Calculated properties

At the HISS level, W_Ga+H near the a-SiO$_{2}$/a-InGaZnO$_{4}$ interface (model 2) (z = 4.0 Å into amorphous InGaZnO$_{4}$, with z = 0 at interface 1) (remark: one site in one model; includes a wider rearrangement of the stack; an unsure charge correction; not checked against measurements) shows a binding energy (positive if bound) relative to a free H atom (Fermi level at the VBM of amorphous InGaZnO4) of 5.24 eV, a binding energy (positive if bound) relative to a free H atom (Fermi level at mid-gap of amorphous InGaZnO4) of 3.46 eV and a binding energy (positive if bound) relative to a free H atom (Fermi level at the CBM of amorphous InGaZnO4) of 1.69 eV.
According to HISS, W on Ga's site with added H near the interface of amorphous Al2O3 on amorphous InGaZnO4 (6.7 Å into the amorphous InGaZnO4 from interface 1) (remark: one site in one model; includes a wider rearrangement of the stack; not checked against measurements) has a binding energy (positive if bound) relative to a free H atom (Fermi level at the VBM of amorphous InGaZnO4) of 5.90 eV, a binding energy (positive if bound) relative to a free H atom (Fermi level at mid-gap of amorphous InGaZnO4) of 4.13 eV and a binding energy (positive if bound) relative to a free H atom (Fermi level at the CBM of amorphous InGaZnO4) of 2.35 eV.
At the r²SCAN level, O-site N with added H close to the a-HfO$_{2}$/a-InGaZn$_{4}$O$_{7}$ interface (z = 6.7 Å into amorphous InGaZn$_{4}$O$_{7}$, with z = 0 at interface 1) (remark: one site in one model; includes a wider rearrangement of the stack; not checked against measurements) shows a binding energy (positive if bound) relative to a free H atom (Fermi level at mid-gap of amorphous InGaZn4O7) of 4.19 eV.